ScTeCl, 2D sheet, +3% biaxial strain in its plane | HSEsol | theoretical band gap 1.99 eV
ordered Mg₀.₅Zn₀.₅O (P3m1, #156) | PBEsol | energy relative to the P3̄m1 ordering -1.681 meV/atom
ordered Sr₀.₅Ca₀.₅O (R3̄m, #166) | CHGNet 0.3.0 (machine-learned potential) (remark: without LO-TO splitting) | highest-frequency Γ mode without LO–TO splitting 417 1/cm
Sc₅InN₆ (P3̄m1, #164) | r2SCAN | compression modulus 209 GPa
kyawthuite (BiSbO₄), +1% biaxial strain in the (001) plane | HSE06@PBE (remark: doubtful: the k-points may have missed a band edge, or a crossing of bands) | theoretical Eg (direct) 4.327 eV
MgGeI₄, 2D sheet | HSE06 | theoretical band gap 3.17 eV
ordered Al₂Mg₀.₅Zn₀.₅O₄ (F4̄3m, #216), -1% biaxial strain in the (111) plane | PBE | V/N 9.6 Å³/atom
NbVN₂ (Pmm2, #25) | LDA (VWN) | D(E) averaged from about 0.2 eV below to about 0.2 eV above EF 0.143 states/eV per atom
alpha-cristobalite SiO2 (P41212), +1.5% shear strain between [110] and [001] | BKS (force field) | energy difference ΔE with respect to the unstrained lattice 0.670 meV/atom | shearing stress 1.086 GPa
K₄AgAuBi₂ (C2/m, #12), +1% biaxial strain in the (100) plane | LDA (VWN) | theoretical band gap 0.76 eV
WSSe, sheet | PBEsol | ⟨dNN⟩ 2.443 Å | distance between the outermost atomic planes 3.243 Å | a-axis lattice constant 3.207 Å | average W-site bond length (6 nearest neighbors) 2.462 Å
Mg2ScTa (Pmm2), +1% biaxial strain in the (001) plane | PBEsol | D(E) averaged from about 0.2 eV below to about 0.2 eV above EF 0.931 states/eV per atom | energy difference ΔE with respect to the unstrained lattice 0.905 meV/atom | ⟨σ∥⟩ (tension positive) 1.016 GPa